Computed values

* monoclinic Sc6O5 [C2/m, No. 12]: MACE-MPA-0 (machine-learned potential) E_form -2.78 eV/atom
* tetragonal BaMgPF [P4/nmm, No. 129], neutral point defect Vac_P, 64-atom cell: HSE06 calculated maximum gap around the Fermi energy 1.683 eV, largest local magnetic moment (spin contribution) 0.009 Bohr magnetons
* monoclinic MgCu2SiSSe3 [Cm, No. 8], (010)-oriented surface, 4.0 Å film: HSE06 surface energy γ 0.41 J m-2
* Y6In2O [Fm-3m], neutral Y vacancy, 36-atom cell, from the pure elements: r2SCAN (remark: doubtful) formation energy E_f 1.10 eV
* VNiGe [P21/m], (010) surface, 8.1 Å film: HSEsol+SOC calculated Eg 0.00 eV
* rhombohedral WSiC2 [R3m, No. 160], point defect Ge_C (site 3 of 8), 12.5% Ge: TM density of states within about 0.4 eV of the Fermi energy 0.441 states/eV per atom
* chalcopyrite MgGeP2, point defect Mn_Ge, 1 in 8: HSE06 calculated maximum gap around the Fermi energy 0.949 eV, calculated energy of the lowest unoccupied state relative to the highest occupied state 0.000 eV, net spin magnetic moment per cell 3 Bohr magnetons, largest local magnetic moment (spin contribution) 3.639 Bohr magnetons; vs experimental value: undoped MgGeP2 (sphalerite, F-43m): band gap = 2.0 eV
* K3CdH5 [I4/mcm]: PBEsol K0 17 GPa
* Zr4CrZn3 [P4/mmm], (110) surface, 9.3 Å film: HSE06 (remark: doubtful) workfunction 4.08 eV
* triclinic Bi3Sb3Se4S2Te3 [P1, No. 1]: HSE06+D3 directional harmonic mean hole mass ⟨1/mh*⟩⁻¹ 0.872 m_e, Bi6Se4S2Te3–Sb6Se4S2Te3 mixing energy (P-1 endmembers as reference) -2.136 meV/atom
* cubic ZrV3N4 [Pm-3m, No. 221]: LDA density of states within about 0.4 eV of the Fermi energy 0.841 states/eV per atom
* L12 Pt3Al: optPBE-vdW density of states within about 0.4 eV of the Fermi energy 0.616 states/eV per atom